Computed values

F6MgRh (R-3, No. 148), Sb on the Rh site (SbRh), 1 out of 4
functional: PBEsol
density of states within about 0.4 eV of the Fermi energy: 0.510 states/eV per atom
spin polarization near E_F: -41.25 %
cell spin magnetic moment: 2 μB
maximum atom-resolved spin moment: 0.399 μB